At the RPBE//rev-vdW-DF2 level, the reaction Mo(N(CH3)2)2* + O* → Mo(CH3NCH2)(N(CH3)2)* + OH* on Mo(321) (remark: this method puts whole depositions too far uphill) shows a ΔE_rxn (species adsorbed separately) of -0.24 eV.
According to optB88-vdW//rev-vdW-DF2, the transfer of one hydrogen atom from a ligand of adsorbed Rh(acac)3 onto the Rh(111) surface to leave adsorbed Rh(CH₃C(O)CHC(CH₂)O)(acac)2 (acac: acetylacetonate) (remark: this method puts whole depositions too far uphill) has a ΔE_rxn (species adsorbed separately) of -1.04 eV.
According to r2SCAN+rVV10//rev-vdW-DF2, CH₃CNCH₃* → CH₃NCCH₂* + H* on Cu(111) (remark: not checked against measurements) has a ΔE_rxn (species adsorbed separately) of 0.63 eV.
At the rev-vdW-DF2 level, the reaction Ru(C2H5)Cp(CO)2* → Ru(C2H4)Cp(CO)2* + H* on Ru(0001) (remark: this method puts whole depositions too far uphill) shows a ΔE_rxn (species adsorbed separately) of -1.53 eV.
At the r2SCAN+rVV10//rev-vdW-DF2 level, the reaction CH3OH* → CH3O* + H* on Si-terminated C54-TiSi2(111) (remark: not checked against measurements) shows a ΔE_rxn (species adsorbed separately) of -0.86 eV.
At the HSE06-D3(BJ)//r2SCAN+rVV10 level, the reaction O-H* + HfI4 → O-HfI3* + HI at a full inhibitor layer of bis(dimethylamino)dimethylsilane (bound by SiMe2(NMe2)2 + H* → SiC4H12N* + C2H7N; 2.1 per nm²), less one molecule per cell, on amorphous SiO2 with 4.1 OH per nm² (1.45 nm² cell) (remark: not checked against measurements; one patch of a glass that a learned potential made; the reference layer relaxed to a lower form; the separated products may be too high; the slab has a lower form) shows a ΔE, separated reactants → separated products of -0.49 eV.
According to HSE06-D3(BJ)//r2SCAN+rVV10, the reaction N-H* + RuCpEt(CO)2 → N-RuEt(CO)2* + CpH (RuCpEt(CO)2 = dicarbonyl(cyclopentadienyl)(ethyl)ruthenium) at a full inhibitor layer of acetylacetone (enol) (bound by Hacac + NH2* → C5H7O2* + NH3; 3.4 per nm²), less one molecule per cell, on amorphous Si₃N₄ with surface densities of 4.3 NH₂ and 4.3 NH per nm² (A = 1.16 nm² per cell) (remark: not checked against measurements; its edge-sharing tetrahedra may be unusually reactive; one patch of a glass that a learned potential made; the separated products may be too high; the slab has a lower form) has a ΔE, separated reactants → separated products of 1.80 eV.
According to optB88-vdW//rev-vdW-DF2, CCCC(ads) → 2 C2(ads) on Al₃Sc(111) with Al/Sc termination (remark: not checked against measurements; the surface itself rearranges) has a ΔE_rxn (species adsorbed separately) of -0.69 eV.